{"formula": "Cr2O2BrCl", "case": "2D slab", "xc": "MACE-MPA-0 (machine-learned potential)", "enthalpy of mixing from the two-dimensional end members CrOBr and CrOCl of the same structure type [meV/atom]": 0.044}